Simulation summary

formula	theory	remark	activation energy including any defect formation (along [001]) [eV]	activation energy including any defect formation (along [1-30]) [eV]	activation energy in the easiest direction minus the bulk's [eV]	activation energy in the easiest direction minus the bulk's, plus the segregation energy [eV]
grain boundary diffusion of Mo along the Σ5 (310)[001] symmetric tilt grain boundary in fcc Rh	DFT (r2SCAN)	this method missed its lab check	1.60	1.82	-2.33	-2.53